Calculated properties

When the (112̄0) surface plane of BPO₄NH₃ in P3 is calculated with r2SCAN+D4, the surface energy is 0.78 J/m².
We ran r2SCAN+rVV10 on the (0001) surface of CsCa2NH2 in P-3m1 and found that its surface energy is 0.42 J/m².
We ran r2SCAN+rVV10 on the (100) surface of Sc2O3 in C2/m and found that its surface energy is 1.33 J/m².
When the (312) surface of Na3PtAg2Sn3 in Cmc21 is calculated with r²SCAN, the surface energy is 0.52 J/m².